First-principles data

| Formula | Case | Method | Remark | Result |
|---|---|---|---|---|
| reaction CH3OH* → CH3* + OH* on Ru(0001) precovered with 1.9 (EtCp) per nm² | 1.59 nm² cell | rev-vdW-DF2 | this method missed its lab check on clean surfaces' barriers; a structure isn't fully relaxed | intrinsic activation energy of the surface step, from the adsorbed reactant 1.48 eV; reverse activation barrier from the separately adsorbed products 2.30 eV; transition-state energy relative to the gas-phase reactant 0.93 eV |
| reaction Mo(CH2CHCH2)Cp(CO)2* → Mo(CH2CHCH2)(CO)2* + (Cp)* on Mo(110) | - | optB88-vdW//rev-vdW-DF2 | the same calculation in rev-vdW-DF2 missed its lab check; it probably has a faster way to split; DFT didn't follow the whole path | intrinsic activation energy of the surface step, from the adsorbed reactant 1.37 eV; transition-state energy relative to the gas-phase reactant -3.48 eV |
| elementary step cyclo[CCCHCHCHCH]* → cyclo[CCCCHCHCH]* + H* on the Ir(111) surface | - | optB88-vdW//rev-vdW-DF2 | the same calculation in rev-vdW-DF2 missed its lab check | intrinsic activation energy of the surface step, from the adsorbed reactant 1.19 eV |
| the reaction Al(N(CH3)2)2(Cp)* → Al(N(CH3)2)2* + (Cp)* on Al-terminated Al3Ti(110) | - | rev-vdW-DF2 | this method missed its lab check; the barrier may be too low, as DFT didn't follow the whole path | intrinsic activation energy of the surface step, from the adsorbed reactant 0.50 eV; transition-state energy relative to the gas-phase reactant -2.23 eV |
| surface reaction Al(iPr-amd)Cl2(ads) → AlCl2(ads) + iPr-amd(ads) on NiAl(110) (Al/Ni termination) | iPr-amd: N,N'-diisopropylacetamidinate | rev-vdW-DF2 | this method missed its lab check | intrinsic activation energy of the surface step, from the adsorbed reactant 0.46 eV; transition-state energy relative to the gas-phase reactant -0.73 eV |
| the reaction Mo(NH2)I3* → Mo(NH)I3* + H* on Mo/N-terminated β-Mo2N(001) | - | rev-vdW-DF2 | this method missed its lab check; the program warned about an electronic state; close to its periodic image, so may depend on the cell's size | intrinsic activation energy of the surface step, from the adsorbed reactant 1.46 eV |
| the reaction N(CH3)2* → CH3NCH2* + H* on N-terminated ε-TaN(10-11) | - | rev-vdW-DF2 | this method missed its lab check | intrinsic activation energy of the surface step, from the adsorbed reactant 0.94 eV |
| reaction CHNH* → CH* + NH* on Mo/Si-terminated tetragonal MoSi2(110) | - | optB88-vdW//rev-vdW-DF2 | the same calculation in rev-vdW-DF2 missed its lab check | intrinsic activation energy of the surface step, from the adsorbed reactant 1.15 eV |
| reaction IrCp(CO)2* → IrCp(CO)* + CO* on Si-terminated IrSi(011) (axes b < a < c) | - | RPBE//rev-vdW-DF2 | the top lies below the separated reactants or products | intrinsic activation energy of the surface step, from the adsorbed reactant -0.13 eV; transition-state energy relative to the gas-phase reactant -0.47 eV |
| AlH2(N(CH3)2)(ads) → AlH(N(CH3)2)(ads) + H(ads) on Al3Ta(110) (Al-terminated) | - | r²SCAN+rVV10//rev-vdW-DF2 | the same calculation in rev-vdW-DF2 missed its lab check; the top lies below the separated reactants or products | intrinsic activation energy of the surface step, from the adsorbed reactant 0.55 eV; transition-state energy relative to the gas-phase reactant -2.19 eV |
| SiCl2F* → SiClF* + Cl* on Ni/Si-terminated NiSi(111) | - | rev-vdW-DF2 | this method missed its lab check | intrinsic activation energy of the surface step, from the adsorbed reactant 0.21 eV |
| decomposition of adsorbed Ti(CH3CH(CH2)CH3)F3 to adsorbed TiF3 and CH3CH(CH2)CH3 on the aluminum-terminated (110) surface of γ-TiAl | - | RPBE//rev-vdW-DF2 | - | intrinsic activation energy of the surface step, from the adsorbed reactant 1.01 eV |
| SiHBr* → SiH* + Br* on the Si-terminated tetragonal WSi2(112) surface | - | r²SCAN+rVV10//rev-vdW-DF2 | the same calculation in rev-vdW-DF2 missed its lab check; the surface itself rearranges | intrinsic activation energy of the surface step, from the adsorbed reactant 0.18 eV |
| splitting of RhCl(PF3)2* into RhCl(PF3)* and PF3* on the (111) face of rhodium with preadsorbed silicon at 10.2 × 10¹⁴ cm⁻² | 1.57 nm² cell | r²SCAN+rVV10//rev-vdW-DF2 | the same calculation in rev-vdW-DF2 missed its lab check on clean surfaces' barriers; an adsorbed state may be short-lived; it may split as it lands; the surface itself rearranges; only an estimate, as no saddle converged; the slab's lower magnetic state isn't used | intrinsic activation energy of the surface step, from the adsorbed reactant 0.58 eV |
| the reaction CHC* → C2* + H* on Si-terminated NbSi2(10-12) | - | rev-vdW-DF2 | this method missed its lab check | intrinsic activation energy of the surface step, from the adsorbed reactant 1.63 eV |
| AlCl3* → AlCl2* + Cl* on Al/Co-terminated CoAl(110) | - | rev-vdW-DF2 | this method missed its lab check; it probably has a faster way to split; DFT didn't follow the whole path | intrinsic activation energy of the surface step, from the adsorbed reactant 0.35 eV; transition-state energy relative to the gas-phase reactant -1.60 eV |
| the reaction CH3CH2CH2CH* → CH3CH2CH2C* + H* on Si-terminated Mo3Si(110) | - | RPBE//rev-vdW-DF2 | - | intrinsic activation energy of the surface step, from the adsorbed reactant 0.48 eV |
| elementary step CH3C(O)CHC(CH2)O* + * → CH3C(O)CHCCH2* + O* on NiSi2(111) with Si termination | - | rev-vdW-DF2 | this method missed its lab check; the surface itself rearranges | intrinsic activation energy of the surface step, from the adsorbed reactant 0.63 eV |
| the reaction Cu(acac)2* → Cu(acac)* + acac* on Al-terminated θ-CuAl2(001) precovered with 5.5 CH3 per nm² | 1.83 nm² cell, acac: acetylacetonate | RPBE//rev-vdW-DF2 | a bond is so stretched that an adsorbate may be little more than its pieces; the layer rearranges into a higher form than its reference, and a lower one may exist; the saddle has no imaginary mode on a rigid slab; the surface itself rearranges; the reactant is unbound in this method, so this means little | intrinsic activation energy of the surface step, from the adsorbed reactant 0.48 eV |
| CHC* → CH* + C* on Al/Sc-terminated Al3Sc(111) | - | RPBE//rev-vdW-DF2 | - | intrinsic activation energy of the surface step, from the adsorbed reactant 1.23 eV |
| the reaction SiCl2CH2CHCH2* → SiClCH2CHCH2* + Cl* on Ni-terminated δ-Ni2Si(100) (axes b < a < c) | - | optB88-vdW//rev-vdW-DF2 | the same calculation in rev-vdW-DF2 missed its lab check | intrinsic activation energy of the surface step, from the adsorbed reactant 0.29 eV |
| the reaction SiHN(C(CH3)(NCH(CH3)2))(CH(CH3)2)* → iPr-amd* + SiH* on Cu(111) | iPr-amd: N,N'-diisopropylacetamidinate | optB88-vdW//rev-vdW-DF2 | the same calculation in rev-vdW-DF2 missed its lab check | intrinsic activation energy of the surface step, from the adsorbed reactant 0.54 eV |
| reaction MeCpH* → (MeCp)* + H* on Pt(111) | MeCpH: 1-methylcyclopentadiene | rev-vdW-DF2 | this method missed its lab check | intrinsic activation energy of the surface step, from the adsorbed reactant 0.70 eV; transition-state energy relative to the gas-phase reactant -1.72 eV |
| the reaction CO* → C* + O* on Al/Ir-terminated IrAl(110) | - | optB88-vdW//rev-vdW-DF2 | the same calculation in rev-vdW-DF2 missed its lab check | intrinsic activation energy of the surface step, from the adsorbed reactant 2.82 eV; transition-state energy relative to the gas-phase reactant 0.71 eV |
| elementary step AlHF2* + * → AlHF* + F* on RuAl(100) with Al termination | - | rev-vdW-DF2 | this method missed its lab check | intrinsic activation energy of the surface step, from the adsorbed reactant 0.91 eV; transition-state energy relative to the gas-phase reactant -1.52 eV |
| the reaction dmbd* → CH3C(CH)C(CH2)CH3* + H* on Ru/Si-terminated CsCl-type RuSi(110) | dmbd: 2,3-dimethylbutadiene | rev-vdW-DF2 | this method missed its lab check | intrinsic activation energy of the surface step, from the adsorbed reactant 1.22 eV; transition-state energy relative to the gas-phase reactant -0.30 eV |
| elementary step SiHOC(CH3)(CHC(CH3)(O))(ads) → acac(ads) + SiH(ads) on the Co(0001) surface | acac: acetylacetonate | optB88-vdW//rev-vdW-DF2 | the same calculation in rev-vdW-DF2 missed its lab check | intrinsic activation energy of the surface step, from the adsorbed reactant 0.67 eV |
| the reaction Zr(N(CH3)2)* → Zr* + N(CH3)2* on Si-terminated ZrSi2(021) (axes c < a < b) | - | rev-vdW-DF2 | this method missed its lab check; the barrier may be too low, as DFT didn't follow the whole path | intrinsic activation energy of the surface step, from the adsorbed reactant 1.39 eV |
| the reaction CH3N* → CH3* + N* on Si-terminated PtSi(011) (axes b < a < c) | - | rev-vdW-DF2 | this method missed its lab check; the surface itself rearranges | intrinsic activation energy of the surface step, from the adsorbed reactant 2.40 eV |
| the reaction AlH2(acac)* → AlH2* + acac* on Al/Rh-terminated RhAl(110) | acac: acetylacetonate | optB88-vdW//rev-vdW-DF2 | the same calculation in rev-vdW-DF2 missed its lab check; the barrier may be too low, as DFT didn't follow the whole path | intrinsic activation energy of the surface step, from the adsorbed reactant 3.54 eV; transition-state energy relative to the gas-phase reactant 0.47 eV |
| SiF3CH3(a) → SiF2CH3(a) + F(a) on the Si-terminated (111) face of TiSi2, Strukturbericht C54 | - | rev-vdW-DF2 | this method missed its lab check | intrinsic activation energy of the surface step, from the adsorbed reactant 0.97 eV; transition-state energy relative to the gas-phase reactant 0.70 eV |
| CCHC* dissociation into CHC* and C* on Ni(111) | - | RPBE//rev-vdW-DF2 | - | intrinsic activation energy of the surface step, from the adsorbed reactant 1.33 eV |